First-principles data

PBE run on 1T-PtSSe finished: mean carrier speed at the Fermi energy = 4.033 10⁵ m/s
PBE+D3 run on β-germanium nitride (space group P63/m), (0001) facet, 7.8 Å slab finished: electron affinity = 5.3 eV